First-principles data

(100) Pd₄Au₅ surface [I4/mmm], 8.5 Å film / HISS / density of states within about 0.2 eV of the Fermi level: 0.342 states/eV per atom
U₂Ir₂Sn [P4/mbm] / rVV10 / density of states within about 0.2 eV of the Fermi level: 2.074 states/eV per atom / spin polarisation near the Fermi level: 56.07 % / largest spin moment on one atom: 1.314 μB
(100) LaSnSe surface [P4/nmm], 12.5 Å film / r2SCAN meta-GGA / density of states within about 0.2 eV of the Fermi level: 0.541 states/eV per atom
Ti2NbCo3 [Imma], (001) surface, 17.6 Å film / MS-PBEl / density of states within about 0.2 eV of the Fermi level: 0.760 states/eV per atom
HfZrSeTe₃ [Cm], atomically thin sheet, 1 layer / SCAN+rVV10 / density of states within about 0.2 eV of the Fermi level: 0.159 states/eV per atom
(100) PtPdZn₄ surface [C2/m], 12.2 Å film / DFT (PBEsol) / density of states within about 0.2 eV of the Fermi level: 0.268 states/eV per atom
(100) ThOsSi₃ surface [I4mm], 6.3 Å film / r2SCAN meta-GGA / density of states within about 0.2 eV of the Fermi level: 0.333 states/eV per atom
Y₃RhAl₃Sn₂ [P6̄2m] / r²SCAN+SOC / density of states within about 0.2 eV of the Fermi level: 0.274 states/eV per atom
(100) ScMnPt₂ surface [I4/mmm], 8.2 Å film / HSE06 hybrid DFT / density of states within about 0.2 eV of the Fermi level: 0.422 states/eV per atom / spin polarisation near the Fermi level: -3.46 % / largest spin moment on one atom: 4.648 μB
(100) SrAuP surface [I4₁md], 10.7 Å film / WC / density of states within about 0.2 eV of the Fermi level: 0.265 states/eV per atom
(112̄0) vanadium digermanide surface [P6₂22], 4.0 Å film / HSE06 hybrid DFT / density of states within about 0.2 eV of the Fermi level: 0.462 states/eV per atom
(101̄1) Co₂Ag surface [P3̄m1], 8.9 Å film / DFT (PBEsol) / density of states within about 0.2 eV of the Fermi level: 0.925 states/eV per atom / spin polarisation near the Fermi level: -61.62 % / largest spin moment on one atom: 1.804 μB
Co4ZnGa3 [P4/mmm] / DFT-LDA / density of states within about 0.2 eV of the Fermi level: 0.400 states/eV per atom
Cu5Al2 [R-3m] / DFT (PBEsol) / density of states within about 0.2 eV of the Fermi level: 0.282 states/eV per atom / shear modulus (Hill average): 54.45 GPa / Young's modulus (Hill average): 144.4 GPa / elastic constant C11: 211.2 GPa / elastic constant C12: 100.1 GPa / elastic constant C13: 89.47 GPa
UFe2Si2 [I4/mmm] / SOGGA / density of states within about 0.2 eV of the Fermi level: 0.779 states/eV per atom / spin polarisation near the Fermi level: -10.34 % / largest spin moment on one atom: 0.386 μB
TaMoS₂Te₂ [Pm], atomically thin sheet, 1 layer / DFT-LDA / density of states within about 0.2 eV of the Fermi level: 0.669 states/eV per atom
(100) Ni₂SnSb surface [Pbcm], 7.9 Å film / r²SCAN+rVV10 / density of states within about 0.2 eV of the Fermi level: 0.653 states/eV per atom
YRh4Ga2Al [R-3m], (10-10) surface, 6.2 Å film / r2SCAN meta-GGA / density of states within about 0.2 eV of the Fermi level: 0.413 states/eV per atom
Ni2AgIn [P-3m1], (10-10) surface, 10.2 Å film / HSE06 hybrid DFT / density of states within about 0.2 eV of the Fermi level: 0.333 states/eV per atom
(100) Au₃InSb₂ surface [I4/mmm], 7.9 Å film / DFT (PBEsol) (remark: doubtful) / density of states within about 0.2 eV of the Fermi level: 0.550 states/eV per atom
trisilver tetroxide, (010)-cut slab, about 9 Å thick, with N for the outermost O / r2SCAN meta-GGA / density of states within about 0.2 eV of the Fermi level: 0.368 states/eV per atom
(001) aluminium surface [P4₁32], 5.2 Å film / r²SCAN+D4 / density of states within about 0.2 eV of the Fermi level: 0.385 states/eV per atom
Ag₄Cu, (001)-cut slab, about 11 Å thick ({103} on the underlying tetragonal axes), with Pd for the outermost Ag / DFT-LDA / density of states within about 0.2 eV of the Fermi level: 0.337 states/eV per atom
(110) BaZnIn₄ surface [Cmcm], 9.0 Å film / r2SCAN meta-GGA (remark: doubtful) / density of states within about 0.2 eV of the Fermi level: 0.368 states/eV per atom